Computed values

PBEsol gives Ag2InSn [P21/m, #11] a density of states N(E) averaged over approximately EF ± 0.4 eV of 0.359 states/eV per atom.

vdW-DF-C09 predicts that Ca8Co [Fm-3m] (+0.75% uniaxial strain along [110]) (remark: doubtful) has a density of states N(E) averaged over approximately EF ± 0.2 eV of 0.683 states/eV per atom.